{"formula": "cubic ScSb(100) deposited on cubic TaN(100)", "xc": "r2SCAN+rVV10", "W_sep [J/m2]": 1.28, "shortest distance across the interface [Å]": 2.18, "contact potential difference Φ(ScSb) − Φ(TaN) [eV]": 1.15}
{"formula": "trigonal SnSe2(0001) deposited on hexagonal ZnO(0001)A", "xc": "r2SCAN+rVV10", "W_sep [J/m2]": 0.469, "shortest distance across the interface [Å]": 2.82, "interfacial dipole [eV]": 0.131}